## galena (PbS) (Fm-3m), carriers: both
HSE06 with spin-orbit coupling where it matters, averaged at 300 K results
average effective mass of holes with the HSE06 hybrid functional: 0.10 m_e
lab value: hole mass 0.1 m_e

## NiOsTe4 (P2_1/c, No. 14)
DFT (r2SCAN) results
atomic volume: 22.7 Å^3/atom

## MgAl2SiAs4 (I-4, No. 82), temperature: 300
DFT (r2SCAN) results
largest eigenvalue of κ_lat (r2SCAN, phonon BTE, T = 300 K): 37.06 W/m-K
average LTC at 300 K excluding isotope scattering, from r2SCAN Boltzmann transport calculations: 35.72 W/m-K
r2SCAN BTE 4ph share of heat-carrying phonon scattering at T = 300 K: 10.8 %
mean free path above which phonons carry half of the heat at 300 K (Boltzmann transport, r²SCAN): 327.8 nm
aa component of the lattice thermal conductivity tensor at 300 K (BTE with r2SCAN force constants): 37.06 W/m-K
r2SCAN lattice thermal conductivity κ_L in the b direction at 300 K from the phonon Boltzmann equation: 37.06 W/m-K

## CsCuScTe3 (130) surface (Cmcm, No. 63)
r2SCAN+rVV10 results
workfunction: 4.62 eV

## MgGa2As2S4 (R-3m, No. 166)
r2SCAN+rVV10 results
density ρ: 3.74 g/cm^3
signed distance to the hull of all other phases (positive above): 15 meV/atom
cohesive energy of the solid: 3.76 eV per atom

## Sn2OIF (Ama2, No. 40)
DFT (r2SCAN) results
modulus of rigidity (G): 15 GPa
elastic modulus: 35 GPa

## ZnSn(BO3)2 (R-3), (0001) surface
DFT (r2SCAN) results
remark: may be polar
surface formation energy: 2.23 J/m²

## NaInSn3Ge2 (P2_12_12, No. 18), temperature: 300
DFT (r2SCAN) results
largest eigenvalue of κ_lat (r2SCAN, phonon BTE, T = 300 K): 1.93 W/m-K
average LTC at 300 K excluding isotope scattering, from r2SCAN Boltzmann transport calculations: 1.66 W/m-K
r2SCAN BTE 4ph share of heat-carrying phonon scattering at T = 300 K: 11.5 %
mean free path above which phonons carry half of the heat at 300 K (Boltzmann transport, r²SCAN): 85.3 nm
aa component of the lattice thermal conductivity tensor at 300 K (BTE with r2SCAN force constants): 1.64 W/m-K
r2SCAN lattice thermal conductivity κ_L in the b direction at 300 K from the phonon Boltzmann equation: 1.93 W/m-K

## Na4Bi3 (Immm)
vdW-DF3-opt2 results
density ρ: 6.04 g/cm^3
signed distance to the hull of all other phases (positive above): 26 meV/atom
Fermi-level density of states: 0.36 per eV per atom

## LaInW2O8 (I-4, No. 82)
r2SCAN with independent particles and HSE06's gap results
polarization anisotropy of the absorption onset: 0.21 eV
ion-clamped dielectric constant within the independent-particle approximation (IPA): 4.79
theoretical maximum solar cell efficiency for a film 500 nm thick: 9.7 %
absorption coefficient at 589 nm: 0.00 per μm

## AlSiCN (P3m1, No. 156), temperature: 300
hybrid DFT (HSE06) results
phonon thermal conductivity along c at 300 K from Boltzmann transport calculations with the HSE06 hybrid functional: 243.22 W/m-K

## HoNiP (P6_3/mmc, No. 194)
DFT (r2SCAN) results
electrical resistivity at 300 K: 29.2 μΩ·cm

## Mn2Ti3GeO12 (Cmmm)
r2SCAN+U, with PBEsol+U's ε∞ results
static dielectric constant: 43.0

## alpha-gadolinium disilicate
Boltzmann equation in the hybrid HSE06 results
remark: without scattering by spins
HSE06 anisotropy ratio (max/min) of the lattice thermal conductivity at 300 K: 1.4
κ_L along the lowest-κ_L direction (HSE06, 300 K): 1.28 W/m-K

## V2SiSe4 (Pnma)
DFT (r2SCAN) results
magnetic moment per atom: 0.00 μB per atom

## CsVO2 (I-42d, No. 122)
r2SCAN+U results
modulus of rigidity (G): 19 GPa
elastic modulus: 52 GPa

## HgNiMn2O6 (C2/m)
r2SCAN+U results
enthalpy of formation: -1.45 eV per atom

## thallium phosphide (P2_12_12_1, No. 19)
DFT (r2SCAN) results
atomic volume: 28.1 Å^3/atom

## WC-type hafnium monosulfide
DFT (r2SCAN) results
spin polarization of the current (negative for minority spin): 0.00 %
smallest unscreened plasma frequency for any polarisation direction: 0.93 eV
maximum plasma frequency over all directions: 1.19 eV
resistivity–mean free path product: 201.3 10⁻¹⁶ Ω m²
best-axis ρλ product: 179.5 10⁻¹⁶ Ω m²
resistivity times electron mean free path along the axis where the product is largest: 214.4 10⁻¹⁶ Ω m²

## BeZn8As6 (Pmma, No. 51)
DFT (r2SCAN) results
density ρ: 5.49 g/cm^3
signed distance to the hull of all other phases (positive above): 20 meV/atom
cohesive energy of the solid: 2.38 eV per atom

## tetragonal barium metatitanate
hybrid DFT (HSE06) results
calculated minimum direct band gap: 3.77 eV
lab value: smallest direct gap 3.05 eV (298 K, optical absorption)

## stannite-type CuZn2GaS4
hybrid DFT (HSE06) results
calculated minimum direct band gap: 2.62 eV
calculated SOC-corrected band gap: 2.62 eV

## Li5AgIn4Al2Te12 (101) surface (C2, No. 5)
DFT (r2SCAN) results
surface formation energy: 0.34 J/m²

## Cu3Sn2Si3P6 (111) surface (I-43m, No. 217)
DFT (PBEsol) results
remark: may be polar
surface formation energy: 1.02 J/m²

## VMn7Co4Zn2Ga2 (112) surface (P-42m, No. 111)
DFT (r2SCAN) results
surface formation energy: 2.12 J/m²

## HgZn2Se3 (Imm2), bands: hse06, direction: fastest, kelvin: 300, field: 100, length: 50
ensemble Monte Carlo (on r2SCAN's valleys corrected by HSE06) results
average electron transit velocity for the first 50 nm traveled in a 100 kV/cm field: 4.00 10⁷ cm/s
longitudinal electron mobility (∥ E, Monte Carlo): 1100 cm²/Vs

## ZnGaSbTe (Pmc2_1, No. 26)
DFT (r2SCAN) results
magnetic moment per atom: 0.00 μB per atom

## GaS2 (R3m, No. 160), wavelength: 633, thickness: 10
DFT (r2SCAN) results
reflectivity difference ΔR between polarisations at λ = 633 nm: 0 points

## lanthanum oxide iodide (P4/nmm, No. 129)
r2SCAN+rVV10 results
magnetic moment per atom: 0.00 μB per atom

## Sc3HfN4 (P63/mmc)
G0W0 from r2SCAN results
G0W0 quasiparticle lifetime of electrons 2 eV above the Fermi level: 6.8 fs
inelastic mean free path of electrons at 2 eV from one-shot GW: 2.6 nm
inelastic mean free path of electrons at 5 eV from one-shot GW: 0.7 nm
G0W0 quasiparticle lifetime of holes 2 eV below the Fermi level: 14.4 fs
G0W0 hole inelastic mean free path at 2 eV: 4.5 nm

## TbCuTe2 (P3m1, No. 156)
r2SCAN+rVV10 results
modulus of rigidity (G): 27 GPa
elastic modulus: 70 GPa

## RbCu2SbSe4 (P3_121, No. 152)
DFT (r2SCAN) results
bulk modulus: 38 GPa